| Crystal | Space group | System | Method | Nearest-neighbour Ag–Te distance, charge state -2 [angstrom] | Displacement of Ag from the lattice site in charge state -2 [angstrom] |
|---|---|---|---|---|---|
| monoclinic Bi1 Sb1 Te3 | P2/m | Ag-on-Sb substitution, an ordered alloy | hybrid DFT (HSE06) | 2.76 | 1.03 |